ScTi2Co3 (P4/mmm, tetragonal), Ir-for-Co substitution (13-fold site), 1 out of 12; PBEsol+DMFT; largest lasting moment of a d shell in the paramagnet 0.480 μB; largest instantaneous moment of a d shell 1.620 μB
BaMn2Bi2 (I4/mmm), Se substituting for Bi, 1 in 10; PBEsol+DMFT (remark: not the ground state); largest lasting moment of a d shell in the paramagnet 3.944 μB; largest instantaneous moment of a d shell 4.014 μB
Ta7NbC8 (R-3m, rhombohedral); PBEsol+DMFT; largest lasting moment of a d shell in the paramagnet 0.078 μB; largest instantaneous moment of a d shell 1.657 μB
NbRuNiAl (I-4m2, tetragonal), Co-for-Ru substitution, 1 out of 8; PBEsol+DMFT; largest lasting moment of a d shell in the paramagnet 0.381 μB; largest instantaneous moment of a d shell 1.708 μB